Simulation summary

Formula & Symmetry & Case & Theory & Remark & Result \\
\hline
TaCoTe5 & Cmcm & sheet, 1 layer & GGA-PBEsol & - & density of electronic states g(E) within roughly 0.2 eV on either side of the Fermi level 0.607 states/eV per atom \\
AlNi$_{2}$V & P4/mmm & - & SG4 & - & density of electronic states g(E) within roughly 0.2 eV on either side of the Fermi level 0.934 states/eV per atom; average band velocity magnitude at E$_{F}$ 3.205 10⁵ m/s \\
ZnCu$_{4}$La$_{5}$(101) & P4/mmm & 7.1 Å thick layer & r²SCAN & doubtful & density of electronic states g(E) within roughly 0.2 eV on either side of the Fermi level 1.004 states/eV per atom \\
Ga$_{3}$ZnY$_{4}$(010) & Imm2 & 10.7 Å thick layer & DFT-LDA & - & density of electronic states g(E) within roughly 0.2 eV on either side of the Fermi level 1.121 states/eV per atom \\